First-principles data

- tetragonal Ti2TaIr (space group No. 131): PET-MAD-S 1.6 (machine-learned potential) arithmetic mean of the Voigt and Reuss shear moduli 64.23 GPa, aggregate Young's modulus Y (VRH) 171.1 GPa, relative energy E_rel (reference: Ama2 structure) 7.63 meV per atom, Hill-averaged Poisson ratio 0.332, longitudinal acoustic velocity (polycrystalline average) 4.605 km/s, transverse elastic wave velocity in the polycrystal 2.309 km/s